DFT results

When a top Y atom (originally bonded to 5 O) carrying 1 OCH3 (the surface has 1 H on its O atoms) on bare bixbyite-type Y$_2$O$_3$(111) (surface area of 1.94 nm² per cell) is calculated with r2SCAN+rVV10 (remark: a state may be metastable), the Bader charge of the Y atom is 2.21 e, the total Bader charge of the ligands is -0.76 e, the outward displacement of the Y atom is 0.12 Å, the length of the Y atom's shortest bond to the surface is 2.17 Å and the number of the Y atom's remaining bonds to the surface is 5.